LDA gives C10H10AuN2Te8 [P-1] (remark: doubtful: it includes the strain energy of another functional's geometry) a formation enthalpy of 0.25 eV per atom.
LAK gives PtIr3Ge2 [P-6m2] (remark: doubtful: it includes the strain energy of another functional's geometry) a formation enthalpy of 0.00 eV per atom.
SCAN+rVV10 gives trigonal Re₃S₄Te₂ [P3m1, No. 156] a formation enthalpy of -0.10 eV per atom.
r2SCAN predicts that rhombohedral NiGaSi₂O₆ [R3, No. 146] has a formation enthalpy of -2.00 eV per atom.
r²SCAN+rVV10 predicts that cubic BaHfPb₂O₆ [F-43m, No. 216] has a formation enthalpy of -2.38 eV per atom.
r2SCAN gives trigonal ordered Ti₁.₅Zr₀.₅BiP [P-3m1, No. 164] (P3m1 chemical order, 4% hetero-pairs) (remark: doubtful: a label or description may not fit the structure that was computed) a formation enthalpy of -0.91 eV per atom.
HSE06+D3(BJ) predicts that tetragonal Nb₅Te₂ [I4/mmm, No. 139] has a formation enthalpy of -0.32 eV per atom.
r2SCAN gives rhombohedral Ga₄Al₃Sb₂As₅ [R3m, No. 160] a formation enthalpy of -0.41 eV per atom.
LDA predicts that orthorhombic AgCuHgGeSe₄ [Ama2, No. 40] (remark: doubtful: it includes the strain energy of another functional's geometry) has a formation enthalpy of -0.05 eV per atom.
PBEsol gives Nb3Ru5Ir4 [Pmmm] a formation enthalpy of -0.39 eV per atom.
HSE06 gives cubic Ir₇Pb [Fm-3m, No. 225] (remark: doubtful: it includes the strain energy of another functional's geometry) a formation enthalpy of 0.18 eV per atom.
HSE06 gives tetragonal MnFe₂PtPd₂ [P4mm, No. 99] (remark: doubtful: it includes the strain energy of another functional's geometry) a formation enthalpy of -0.43 eV per atom.